DFT results

gaseous PbH⁺ (singlet, cation of: lead monohydride) was studied in ωB97X-D3(BJ), where its distance between the lead and hydrogen atoms equals 1.813 Å.